DFT results

rhombohedral CoNi2Cu2 (R3m)
functional: DFT-PBEsol
lattice parameter a: 2.467 Å
lattice constant c: 30.49 Å
calculated density: 9.407 g/cm3
nearest-neighbor distance averaged over all atoms: 2.447 Å
smallest first-neighbour distance of cobalt: 2.418 Å
longest Co–neighbour distance in the first coordination sphere: 2.518 Å

rhombohedral Ag2Cu3NiSn2 (R3m), at 3 GPa
functional: DFT-PBE
lattice parameter a: 4.434 Å
lattice constant c: 22.07 Å
calculated density: 9.314 g/cm3
nearest-neighbor distance averaged over all atoms: 2.633 Å
smallest first-neighbour distance of tin: 2.679 Å
longest Sn–neighbour distance in the first coordination sphere: 3.054 Å

monoclinic HfTiO4 (P21), uniaxially strained by +1% along [100]
functional: DFT-PBE
lattice parameter a: 5.056 Å
unit-cell parameter b: 5.046 Å
lattice constant c: 5.187 Å
calculated density: 7.400 g/cm3
nearest-neighbor distance averaged over all atoms: 1.993 Å
smallest first-neighbour distance of titanium: 1.872 Å
observed: unstrained HfTiO4 (Pbcn): density 7.21 g/cm³

rhombohedral Al4C2Ge (R3m), at 4 GPa
functional: DFT (LDA)
lattice parameter a: 3.171 Å
lattice constant c: 32.22 Å
calculated density: 3.632 g/cm3
nearest-neighbor distance averaged over all atoms: 2.082 Å
smallest first-neighbour distance of germanium: 2.490 Å
longest Ge–neighbour distance in the first coordination sphere: 2.490 Å

trigonal TaGeSi (P3212)
functional: DFT-r2SCAN
lattice parameter a: 4.876 Å
lattice constant c: 6.652 Å
calculated density: 10.24 g/cm3
nearest-neighbor distance averaged over all atoms: 2.613 Å

KNaPt4Se3S3 (Cm), -0.8% biaxial strain in the (001) plane
functional: DFT-PBE
lattice parameter a: 12.61 Å
unit-cell parameter b: 7.264 Å
lattice constant c: 7.623 Å
calculated density: 6.776 g/cm3
nearest-neighbor distance averaged over all atoms: 2.513 Å
smallest first-neighbour distance of sodium: 3.047 Å

HfTaSe2Te2, sheet, +4% uniaxial strain along a shortest lattice vector
functional: DFT-PBEsol
lattice parameter a: 3.798 Å
unit-cell parameter b: 6.285 Å
nearest-neighbor distance averaged over all atoms: 2.673 Å
out-of-plane distance between the outermost atoms: 3.395 Å
smallest first-neighbour distance of selenium: 2.593 Å
longest Se–neighbour distance in the first coordination sphere: 2.644 Å

trigonal LaYO3 (P-3m1), (0001) in-plane biaxial strain of +2.4%
functional: DFT (LDA)
lattice parameter a: 3.852 Å
lattice constant c: 11.20 Å
calculated density: 6.363 g/cm3
nearest-neighbor distance averaged over all atoms: 2.327 Å
smallest first-neighbour distance of oxygen: 2.212 Å
longest O–neighbour distance in the first coordination sphere: 2.827 Å